Simulation summary

r2SCAN gives orthorhombic Zn<sub>5</sub>Ag<sub>7</sub>Ca (No. 44) a field gradient Vzz (Ca) of -0.48 ×10²¹ V/m², a field gradient's asymmetry (Ca) of 0.45, a quadrupole coupling size (Ca) of 0.475 MHz and a highest NQR line (Ca) of 0.100 MHz. r2SCAN+U+rVV10 gives trigonal Mn<sub>2</sub>Tl<sub>3</sub>RbCl<sub>9</sub> (No. 164) a field gradient Vzz (Rb) of -5.99 ×10²¹ V/m², a field gradient's asymmetry (Rb) of 0.00, a quadrupole coupling size (Rb) of 19.3 MHz, a highest NQR line (Rb) of 9.67 MHz, a field gradient Vzz (Mn) of 1.32 ×10²¹ V/m² and a field gradient's asymmetry (Mn) of 0.00. r2SCAN gives monoclinic HfSbS (No. 12) a field gradient Vzz (Hf) of 13.7 ×10²¹ V/m², a field gradient's asymmetry (Hf) of 0.00, a quadrupole coupling size (Hf) of 1116 MHz, a highest NQR line (Hf) of 239 MHz, a field gradient Vzz (Sb) of -24.7 ×10²¹ V/m² and a field gradient's asymmetry (Sb) of 0.73. r2SCAN gives orthorhombic CaGaO<sub>4</sub>B (No. 37) a field gradient Vzz (Ca) of -2.89 ×10²¹ V/m², a field gradient's asymmetry (Ca) of 0.85, a quadrupole coupling size (Ca) of 2.86 MHz, a highest NQR line (Ca) of 0.564 MHz, a field gradient Vzz (Ga) of -3.76 ×10²¹ V/m² and a field gradient's asymmetry (Ga) of 0.95. r2SCAN+rVV10 predicts that TlCdTeCl (P3m1) has a field gradient Vzz (Cl) of 7.21 ×10²¹ V/m², a field gradient's asymmetry (Cl) of 0.00, a quadrupole coupling size (Cl) of 14.2 MHz and a highest NQR line (Cl) of 7.12 MHz. r2SCAN gives tetragonal RuZrMgSc (No. 99) a field gradient Vzz (Ru) of 0.88 ×10²¹ V/m², a field gradient's asymmetry (Ru) of 0.00, a quadrupole coupling size (Ru) of 9.75 MHz and a highest NQR line (Ru) of 2.93 MHz. r2SCAN predicts that Na3In(PO4)2 (C2/m) has a field gradient Vzz (In) of -4.36 ×10²¹ V/m², a field gradient's asymmetry (In) of 0.60, a quadrupole coupling size (In) of 81.3 MHz, a highest NQR line (In) of 13.1 MHz, a field gradient Vzz (P) of -2.21 ×10²¹ V/m² and a field gradient's asymmetry (P) of 0.26. r2SCAN predicts that tetragonal Fe<sub>2</sub>SrP<sub>2</sub> (No. 139) has a field gradient Vzz (Sr) of -2.56 ×10²¹ V/m², a field gradient's asymmetry (Sr) of 0.12, a quadrupole coupling size (Sr) of 18.9 MHz, a highest NQR line (Sr) of 3.14 MHz, a field gradient Vzz (Fe) of 2.43 ×10²¹ V/m² and a field gradient's asymmetry (Fe) of 0.47. r2SCAN gives hexagonal CuRhLa (No. 187) a field gradient Vzz (La) of -6.08 ×10²¹ V/m², a field gradient's asymmetry (La) of 0.00, a quadrupole coupling size (La) of 30.3 MHz, a highest NQR line (La) of 6.49 MHz, a field gradient Vzz (Rh) of 5.78 ×10²¹ V/m² and a field gradient's asymmetry (Rh) of 0.00. r2SCAN predicts that hexagonal LiB (No. 194) has a field gradient Vzz (Li) of 0.12 ×10²¹ V/m², a field gradient's asymmetry (Li) of 0.00, a quadrupole coupling size (Li) of 0.115 MHz, a highest NQR line (Li) of 0.058 MHz, a field gradient Vzz (B) of -2.59 ×10²¹ V/m² and a field gradient's asymmetry (B) of 0.00. r2SCAN+rVV10 predicts that triclinic C<sub>30</sub>H<sub>14</sub>CuF<sub>8</sub>O<sub>4</sub> (No. 2) has a field gradient Vzz (Cu) of 4.00 ×10²¹ V/m², a field gradient's asymmetry (Cu) of 0.74, a quadrupole coupling size (Cu) of 21.3 MHz and a highest NQR line (Cu) of 11.6 MHz. r2SCAN gives monoclinic PdMgAg<sub>2</sub>F<sub>6</sub> (No. 12) a field gradient Vzz (Ag) of -6.29 ×10²¹ V/m², a field gradient's asymmetry (Ag) of 0.66, a field gradient Vzz (Mg) of -1.83 ×10²¹ V/m², a field gradient's asymmetry (Mg) of 0.05, a quadrupole coupling size (Mg) of 8.82 MHz and a highest NQR line (Mg) of 2.65 MHz. r2SCAN+rVV10 gives trigonal Zn<sub>2</sub>Cu<sub>2</sub>Ba<sub>3</sub>As<sub>4</sub> (No. 164) a field gradient Vzz (Cu) of 11.5 ×10²¹ V/m², a field gradient's asymmetry (Cu) of 0.00, a quadrupole coupling size (Cu) of 61.2 MHz, a highest NQR line (Cu) of 30.6 MHz, a field gradient Vzz (Zn) of 0.09 ×10²¹ V/m² and a field gradient's asymmetry (Zn) of 0.00. r2SCAN predicts that orthorhombic Y<sub>2</sub>SiP (No. 63) has a field gradient Vzz (Si) of -4.05 ×10²¹ V/m², a field gradient's asymmetry (Si) of 0.21, a field gradient Vzz (P) of -1.35 ×10²¹ V/m² and a field gradient's asymmetry (P) of 0.39. r2SCAN predicts that tetragonal GaAg<sub>2</sub>LaGe (No. 129) has a field gradient Vzz (La) of 6.37 ×10²¹ V/m², a field gradient's asymmetry (La) of 0.00, a quadrupole coupling size (La) of 31.7 MHz, a highest NQR line (La) of 6.80 MHz, a field gradient Vzz (Ga) of -5.42 ×10²¹ V/m² and a field gradient's asymmetry (Ga) of 0.00. r2SCAN gives trigonal AgLi<sub>2</sub>Rb<sub>3</sub>F<sub>9</sub> (No. 164) a field gradient Vzz (Li) of 0.24 ×10²¹ V/m², a field gradient's asymmetry (Li) of 0.00, a quadrupole coupling size (Li) of 0.228 MHz, a highest NQR line (Li) of 0.114 MHz, a field gradient Vzz (Ag) of -0.07 ×10²¹ V/m² and a field gradient's asymmetry (Ag) of 0.00. r2SCAN predicts that orthorhombic Sn<sub>2</sub>RhMg (No. 63) has a field gradient Vzz (Sn) of 11.9 ×10²¹ V/m² and a field gradient's asymmetry (Sn) of 0.18. r2SCAN gives tetragonal ordered Ta<sub>0.8</sub>Nb<sub>0.2</sub>Rh (No. 123) a field gradient Vzz (Nb) of -1.36 ×10²¹ V/m², a field gradient's asymmetry (Nb) of 0.00, a quadrupole coupling size (Nb) of 10.5 MHz and a highest NQR line (Nb) of 1.75 MHz. r2SCAN predicts that orthorhombic PtPd<sub>3</sub>Mn<sub>2</sub> (No. 65) has a field gradient Vzz (Mn) of -0.33 ×10²¹ V/m², a field gradient's asymmetry (Mn) of 0.55, a quadrupole coupling size (Mn) of 2.63 MHz and a highest NQR line (Mn) of 0.749 MHz. r2SCAN predicts that monoclinic Sn<sub>2</sub>Mg<sub>3</sub>La (No. 12) has a field gradient Vzz (La) of 4.23 ×10²¹ V/m², a field gradient's asymmetry (La) of 0.04, a quadrupole coupling size (La) of 21.1 MHz and a highest NQR line (La) of 4.52 MHz. r2SCAN+rVV10 predicts that orthorhombic Bi<sub>2</sub>Ba<sub>5</sub>Sb (No. 55) has a field gradient Vzz (Bi) of 10.0 ×10²¹ V/m², a field gradient's asymmetry (Bi) of 0.03, a quadrupole coupling size (Bi) of 102 MHz, a highest NQR line (Bi) of 17.0 MHz, a field gradient Vzz (Sb) of 13.9 ×10²¹ V/m² and a field gradient's asymmetry (Sb) of 0.34. r2SCAN gives Sc2Ni17C3 (R-3m) a field gradient Vzz (Sc) of 2.74 ×10²¹ V/m², a field gradient's asymmetry (Sc) of 0.00, a quadrupole coupling size (Sc) of 14.6 MHz, a highest NQR line (Sc) of 3.12 MHz, a field gradient Vzz (C) of 2.05 ×10²¹ V/m² and a field gradient's asymmetry (C) of 0.10. r2SCAN gives orthorhombic Cs<sub>2</sub>SrN<sub>12</sub> (No. 63) a field gradient Vzz (Sr) of 3.51 ×10²¹ V/m², a field gradient's asymmetry (Sr) of 0.60, a quadrupole coupling size (Sr) of 25.9 MHz and a highest NQR line (Sr) of 4.18 MHz. r2SCAN gives tetragonal RbNiC<sub>2</sub>N<sub>2</sub>Br (No. 139) a field gradient Vzz (N) of -5.64 ×10²¹ V/m², a field gradient's asymmetry (N) of 0.18, a quadrupole coupling size (N) of 2.79 MHz, a highest NQR line (N) of 2.22 MHz, a field gradient Vzz (Br) of 16.4 ×10²¹ V/m² and a field gradient's asymmetry (Br) of 0.00. r2SCAN predicts that orthorhombic Ir<sub>4</sub>RhLa<sub>2</sub>B<sub>4</sub> (No. 69) has a field gradient Vzz (B) of 0.63 ×10²¹ V/m², a field gradient's asymmetry (B) of 0.43, a quadrupole coupling size (B) of 0.614 MHz and a highest NQR line (B) of 0.316 MHz. r2SCAN+rVV10 predicts that trigonal ThGaLiCl<sub>6</sub> (No. 163) has a field gradient Vzz (Cl) of -3.31 ×10²¹ V/m², a field gradient's asymmetry (Cl) of 0.90, a quadrupole coupling size (Cl) of 6.53 MHz and a highest NQR line (Cl) of 3.68 MHz. r2SCAN predicts that tetragonal In<sub>4</sub>Ca<sub>9</sub>H (No. 87) has a field gradient Vzz (In) of -10.2 ×10²¹ V/m², a field gradient's asymmetry (In) of 0.89, a quadrupole coupling size (In) of 190 MHz, a highest NQR line (In) of 29.5 MHz, a field gradient Vzz (H) of -0.04 ×10²¹ V/m² and a field gradient's asymmetry (H) of 0.00. r2SCAN+U+rVV10 predicts that orthorhombic MoBr<sub>2</sub>Cl (No. 59) has a field gradient Vzz (Mo) of -1.03 ×10²¹ V/m², a field gradient's asymmetry (Mo) of 0.63, a quadrupole coupling size (Mo) of 0.546 MHz, a highest NQR line (Mo) of 0.153 MHz, a field gradient Vzz (Cl) of -12.9 ×10²¹ V/m² and a field gradient's asymmetry (Cl) of 0.08. r2SCAN predicts that Ag4Zn3Ga (P4/mmm) has a field gradient Vzz (Ga) of -1.41 ×10²¹ V/m², a field gradient's asymmetry (Ga) of 0.00, a quadrupole coupling size (Ga) of 5.83 MHz and a highest NQR line (Ga) of 2.91 MHz. r2SCAN gives orthorhombic CuRb<sub>3</sub>Si<sub>4</sub> (No. 59) a field gradient Vzz (Cu) of -8.54 ×10²¹ V/m², a field gradient's asymmetry (Cu) of 0.13, a quadrupole coupling size (Cu) of 45.4 MHz and a highest NQR line (Cu) of 22.8 MHz. r2SCAN gives ScFeRhSi2 (I-4m2) a field gradient Vzz (Rh) of 4.00 ×10²¹ V/m², a field gradient's asymmetry (Rh) of 0.15, a field gradient Vzz (Si) of 0.81 ×10²¹ V/m² and a field gradient's asymmetry (Si) of 0.79. r2SCAN+rVV10 gives rhombohedral Al<sub>2</sub>InTlBr<sub>8</sub> (No. 148) a field gradient Vzz (Al) of -0.41 ×10²¹ V/m², a field gradient's asymmetry (Al) of 0.00, a quadrupole coupling size (Al) of 1.47 MHz and a highest NQR line (Al) of 0.441 MHz.